DFT results

Ir2LaGeSi (space group I4mm), (100) facet, 4.1-Å-thick slab | r²SCAN+SOC (remark: doubtful) | electron work function 4.13 eV
CrInS3 (space group Cmc21), atomically thin sheet, 1-layer-thick film | rVV10 | net spin moment 0.60 μB/atom
CrW2TiN2 (space group P4mm) | MACE-MPA-0 (machine-learned potential) | elastic stiffness constant C44 96.74 GPa | isotropic Poisson ratio (VRH) 0.330 | polycrystalline longitudinal sound velocity 5.898 km/s | transverse wave speed cT in a polycrystalline solid 2.969 km/s | θD from the mean sound velocity 442.8 K
In4HgP4S (space group R3m), (11-20) facet, 8.3-Å-thick slab | revTPSS | VBM depth below vacuum 5.39 eV
Nb3W2 (space group C2/m) | DFT-PBEsol | calculated bandgap energy 0.00 eV
Au3Pd3Mg (space group P63/m) | PET-OMat-S (machine-learned potential) | minimum optical phonon frequency ω_min at the Γ point (imaginary modes negative) 61.40 cm^-1
V7Si (space group I4/mmm), (100) facet, 8.4-Å-thick slab | DFT (LDA) | density of states N(E) averaged over approximately EF ± 0.2 eV 1.351 states/eV per atom
Cd6S5Se (space group R3), Zn atom occupying a Cd lattice site (Zn_Cd) (site 1 of 4), 1 of 12 replaced | DFT (LDA) (remark: doubtful: it includes the strain energy of another functional's geometry) | substitutional energy -0.26 eV